[DFT (PBEsol)] orthorhombic Ti₃Ag₃Au [Cmcm]: density = 9.598 g/cm³, mean distance to the nearest neighbour = 2.750 Å, lattice constant a = 4.683 Å, lattice constant b = 20.96 Å, lattice constant c = 4.683 Å, mean distance from Au to its 10 nearest neighbours = 2.813 Å
[DFT (PBEsol)] cubic V₄Co₃Os [Im3̄m]: density = 9.719 g/cm³, mean distance to the nearest neighbour = 2.511 Å, lattice constant a = 5.799 Å, mean distance from Co to its 8 nearest neighbours = 2.511 Å, mean distance from Os to its 8 nearest neighbours = 2.511 Å
[DFT (r2SCAN)] monoclinic ordered Na₀.₇₅Li₀.₂₅RuO₂ [C2/m]: density = 6.602 g/cm³, mean distance to the nearest neighbour = 2.056 Å, lattice constant a = 10.28 Å, lattice constant b = 5.596 Å, lattice constant c = 7.370 Å, β of the conventional cell = 133.8 °
[DFT (r2SCAN)] monoclinic Al₅PNAsSb₂ [Cm]: density = 3.859 g/cm³, mean distance to the nearest neighbour = 2.273 Å, lattice constant a = 20.76 Å, lattice constant b = 3.925 Å, lattice constant c = 5.452 Å, β of the conventional cell = 105.1 °
[r²SCAN+D3(BJ)] triclinic ordered BiI₂.₅Br₀.₅ [P1]: density = 5.538 g/cm³, mean distance to the nearest neighbour = 3.011 Å, lattice constant a = 7.489 Å, lattice constant b = 7.512 Å, lattice constant c = 8.162 Å, mean distance from Br to its 2 nearest neighbours = 2.912 Å
[hybrid DFT (HSE06)] monoclinic ordered In₀.₂₅Ga₀.₅Al₀.₂₅As [C2]: density = 4.983 g/cm³, mean distance to the nearest neighbour = 2.483 Å, mean distance from In to its 4 nearest neighbours = 2.620 Å, mean distance from Ga to its 4 nearest neighbours = 2.467 Å
[DFT (r2SCAN)] Co8CuIrAl10 [P2/m]: density = 7.104 g/cm³, mean distance to the nearest neighbour = 2.436 Å, lattice constant a = 6.976 Å, lattice constant b = 4.045 Å, lattice constant c = 8.596 Å, β of the conventional cell = 106.1 °
[HSE06+D3] triclinic ordered Al₀.₁₂₅In₀.₁₂₅Ga₀.₇₅Te₀.₅Se₀.₅ [P1]: density = 5.006 g/cm³, mean distance to the nearest neighbour = 2.528 Å, lattice constant a = 7.902 Å, lattice constant b = 7.907 Å, lattice constant c = 8.803 Å, mean distance from In to its 4 nearest neighbours = 2.721 Å
[DFT (r2SCAN)] hexagonal HfCoGe [P6̄2m]: density = 11.32 g/cm³, mean distance to the nearest neighbour = 2.548 Å, lattice constant a = 6.524 Å, lattice constant c = 3.703 Å, mean distance from Co to its 12 nearest neighbours = 2.771 Å
[DFT (r2SCAN)] orthorhombic ordered BeCu₂Si₀.₅Ge₀.₅Se₄ [Imm2]: density = 5.188 g/cm³, mean distance to the nearest neighbour = 2.308 Å, lattice constant a = 7.581 Å, lattice constant b = 7.614 Å, lattice constant c = 11.14 Å, mean distance from Si to its 4 nearest neighbours = 2.338 Å
[DFT (r2SCAN)] monoclinic ordered Hf₀.₂₅Zr₀.₇₅TaNb [Cm]: density = 11.01 g/cm³, mean distance to the nearest neighbour = 2.860 Å, lattice constant a = 14.51 Å, lattice constant b = 4.743 Å, lattice constant c = 8.227 Å, β of the conventional cell = 124.5 °
[hybrid DFT (HSE06)] In2AsPS6 [Imm2]: density = 3.268 g/cm³, mean distance to the nearest neighbour = 2.287 Å, lattice constant a = 7.206 Å, lattice constant b = 8.133 Å, lattice constant c = 9.154 Å, mean distance from P to its 4 nearest neighbours = 2.048 Å